First-principles data

| Compound | Symmetry | Method | Cesium electric field gradient (V_zz) [×10²¹ V/m²] | Asymmetry parameter of the electric field gradient at Cs | abs(C_Q) for Cs [MHz] | Highest Cs NQR frequency [MHz] | Hafnium electric field gradient (V_zz) [×10²¹ V/m²] | Asymmetry parameter of the electric field gradient at Hf |
|---|---|---|---|---|---|---|---|---|
| Cs2HfBi2 | Ibam | r2SCAN+rVV10 | -3.28 | 0.53 | 0.272 | 0.057 | -12.4 | 0.06 |